Crystal	Space group	Method	Bulk modulus B [GPa]
tungsten monophosphide	I4_1md	DFT-PBEsol	261
B2 PdAl	Pm-3m	MACE-MPA-0 (machine-learned potential)	150